Computed values

## the reaction HCO* → CO* + H* on Rh(211)
harmonic transition-state theory on rev-vdW-DF2 results
remark: this method missed its lab check on barriers
log10 of the forward rate constant in s⁻¹ (200 °C): 13.0
log10 of the forward rate constant in s⁻¹ (300 °C): 13.1
log10 of the forward rate constant in s⁻¹ (400 °C): 13.1
log10 of the backward rate constant in s⁻¹ (300 °C, per site at unit coverages): 2.6

## decomposition of adsorbed Al(CH3)I to adsorbed AlI and adsorbed CH3 on the Mo(110) surface
harmonic transition-state theory on optB88-vdW//rev-vdW-DF2 results
remark: the same calculation in rev-vdW-DF2 missed its lab check on barriers; an adsorbate has partly split; a pose with a barely broken bond is lower; no saddle, as the path falls straight to the products
log10 of the forward rate constant in s⁻¹ (200 °C): -0.3
log10 of the forward rate constant in s⁻¹ (300 °C): 1.8
log10 of the forward rate constant in s⁻¹ (400 °C): 3.2

## CH2CHCO* → CHCHCO* + H* on Ru(0001)
harmonic transition-state theory on rev-vdW-DF2 results
remark: this method missed its lab check on barriers
log10 of the forward rate constant in s⁻¹ (200 °C): 11.9
log10 of the forward rate constant in s⁻¹ (300 °C): 12.1
log10 of the forward rate constant in s⁻¹ (400 °C): 12.3
log10 of the backward rate constant in s⁻¹ (300 °C, per site at unit coverages): 8.0

## CHCC(C)CHCHC* → CCHCHC(C)CC* + H* on Ir(211)
harmonic transition-state theory on rev-vdW-DF2 results
remark: this method missed its lab check on barriers
log10 of the forward rate constant in s⁻¹ (200 °C): 5.0
log10 of the forward rate constant in s⁻¹ (300 °C): 6.5
log10 of the forward rate constant in s⁻¹ (400 °C): 7.6
log10 of the backward rate constant in s⁻¹ (300 °C, per site at unit coverages): 5.8